Calculated properties

- otherwise hydrogen-covered silicon (110) face, band of the rock of SiH2 bonded to Ge and Si (mixed with the rock of SiH3 bonded to Si; one mode per cell) at the reacting site after the step Si2H6(g) → Si2H5* + H* (at two bonded surface atoms (bare Ge and bare Ge)), slab model with a cell area of 1.3 nm²: rev-vdW-DF2 (remark: not checked against measurements; the product may have lower forms; less sure, as it couples to atoms that were held) IIR per cell (E ⊥ surface) 0.6 km/mol